DFT results

We ran PET-OMat-S (machine-learned potential) on MgAgCu2 (space group P4/mmm) and found that its incompressibility is 93 GPa. We ran rVV10 on Y2Cl2I3Br (space group P1) and found that its incompressibility is 11 GPa. When In6P3Sb2As (space group C2/m) is calculated with r²SCAN, the incompressibility is 69 GPa. When ScYN2 (space group Pmmn) is calculated with GGA-PBEsol, the incompressibility is 188 GPa. When Ge2O3 (space group R-3) is calculated with rVV10, the incompressibility is 49 GPa. We ran GGA-PBEsol on Hf2TaWC4 (space group Cmmm) and found that its incompressibility is 307 GPa. We ran DFT-LDA on Pb3CdSe4 (space group C2/m) and found that its incompressibility is 62 GPa. We ran GGA-PBEsol on BaCa4Te5 (space group C2/m) and found that its incompressibility is 38 GPa. We ran HSE on Zr3NiCu2Al3 (space group P-62m) and found that its incompressibility is 133 GPa. When TiPdCu2 (space group Pmmn) is calculated with MACE-MPA-0 (machine-learned potential), the incompressibility is 152 GPa. We ran GGA-PBEsol on In4NP2As (space group P3m1) and found that its incompressibility is 70 GPa. When BaPd5 (space group P6/mmm) is calculated with PET-OMAD-S (machine-learned potential), the incompressibility is 115 GPa.